Calculated properties

## Ti2SnZrTe8 in C2/m, monoclinic
DFT-LDA results
remark: doubtful: it includes the strain energy of another functional's geometry
formation energy referenced to the P2/m phases of ZrTiTe4 and SnTiTe4: 29.00 meV per atom